DFT results

compound  case  theory  remark  shortest bond from adsorbate Mg to surface Ta [Å]
magnesocene adsorbed on clean Ta(110)  molecularly adsorbed at 0.81 per nm²  vdW-DF2  partly dissociated, with a bond stretched by over 18%; at best metastable, as a reacted form is lower in r2SCAN+rVV10  2.86